- AuIr₃Y₄ (P4/mmm): PBEsol bulk modulus B 125 GPa
- NiPt7Al4 (Pm): PBEsol bulk modulus B 224 GPa
- Sn2SbTeSe3 (C2): SevenNet-0 (machine-learned potential) bulk modulus B 25 GPa
- Al₂SrBa₂As₄ (C2/m): PET-OMat-S (machine-learned potential) bulk modulus B 36 GPa
- CrKTe₂ (R3̄m): r²SCAN bulk modulus B 36 GPa
- Zn₂Ir₂B (P4/mbm): PBEsol bulk modulus B 219 GPa
- Li2BaCaP2 (C2/m): PBEsol bulk modulus B 48 GPa
- wurtzite gallium nitride (P6₃mc): r²SCAN bulk modulus B 195 GPa; vs observed: bulk modulus 188 GPa (hexagonal)
- CsRbLi2Cd2Te4 (C222): r²SCAN bulk modulus B 20 GPa
- GaZnAu₄Sc₂ (R3̄m): PBEsol bulk modulus B 126 GPa
- YHI₂ (R3m): rVV10 bulk modulus B 29 GPa
- ordered PtGe₀.₅Sn₀.₅ (Pmmn): SevenNet-l3i5 (machine-learned potential) bulk modulus B 123 GPa